Computed values

compound & space group & functional & result \\
\hline
titanium niobium molybdenum boride (Ti$_{3}$Nb$_{2}$MoB$_{4}$) & Amm2 & DFT (r2SCAN) & (ρλ)_max (worst transport axis) 15.6 ×10⁻¹⁶ Ω m² \\
Cl$_{6}$FeGeNa$_{2}$ & P1 & hybrid DFT (HSE06) & calculated smallest valence-to-conduction band separation at the same k-point 3.68 eV \\
Ni3FeSe4 & P-43m & DFT (r2SCAN) & EFG tensor eigenvalue V$_{zz}$ for Ni -0.61 ×10²¹ V/m²; η$_{Q}$(Ni) 0.00; abs(C$_{Q}$) for Ni 2.39 MHz; highest ν$_{NQR}$(Ni) 1.19 MHz; EFG tensor eigenvalue V$_{zz}$ for Fe 0.00 ×10²¹ V/m²; EFG tensor eigenvalue V$_{zz}$ for Se 2.46 ×10²¹ V/m² \\
sodium cobalt rhodium oxide (Na$_{4}$CoRh$_{3}$O$_{8}$) & R$\bar{3}$m & r²SCAN+U & ΔH$_{f}$ -1.4 eV atom⁻¹ \\